Simulation summary

PtSi2 (space group Fm-3m, No. 225); r²SCAN; shear modulus: 22 GPa; Young's modulus: 64 GPa
Zr5N7 (space group C2/m); r²SCAN; formation energy: -1.61 eV per atom
Zr3Te (space group P42/n); r²SCAN; net magnetic moment: 0.00 μB per atom
C3Fe (space group Immm, No. 71); r²SCAN (remark: the magnetic order is undecided); largest atomic moment: 2.75 μB; magnetisation: 0.83 T; size of the spin polarisation at Fermi level: 25 %; lead of parallel spins over the best other order: 0.0 meV per magnetic atom
Nb2O7Y2 (space group I41md, No. 109); r²SCAN; volume: 12.3 Å³ per atom
MgHfO3 (space group R3c); r2SCAN+U; volume: 11.4 Å³ per atom
Ca2N2Zn(110) (space group I4/mmm, No. 139); r²SCAN (remark: on (110), N next to Ca, H to N); energy of NH3's fragments side by side in r2SCAN: -0.57 eV
CrNa3O4(110) (space group Pmn21, No. 31); r²SCAN; surface energy: 0.40 J/m²
B36CDy2Si9 (space group Cm, No. 8); r²SCAN (remark: 4f levels left out); theoretical band gap: 1.33 eV
CoNi4Sb4Te (space group P3m1, No. 156); r²SCAN; density: 8.47 g/cm³; energy above competing phases: 76 meV/atom; cohesive energy: 3.74 eV/atom; states at Fermi level: 0.51 per eV per atom
AgNaRbSbSe4(001) (space group I-4, No. 82); r2SCAN+rVV10; surface energy: 0.34 J/m²
Al3CuLa4O12 (space group C2/c, No. 15), neutral O vacancy defect (Vac_O), O-rich regime; r²SCAN; formation energy: 1.75 eV
NiZn2 (space group Pnma), (012) surface; RPBE (remark: on (012), nearest to Ni and Zn); barrier to splitting gaseous CO2 in RPBE: 0.52 eV; transition-state energy for splitting CO2 in RPBE: 0.52 eV
delta-calcium tellurite; HSE06; theoretical band gap: 4.80 eV
Cu2Pd6Ta (space group P-31m, No. 162); r²SCAN; density: 12.03 g/cm³; energy above competing phases: 94 meV/atom; cohesive energy: 4.69 eV/atom; states at Fermi level: 0.63 per eV per atom
RuO4 (space group C2/c); HSE06; theoretical least direct gap: 3.72 eV; theoretical band gap with spin-orbit coupling: 3.67 eV